According to GLLB-SC, tetragonal CaSiAs₂ (I-42d) has a hole effective mass (harmonic mean over directions) of 0.332 m0.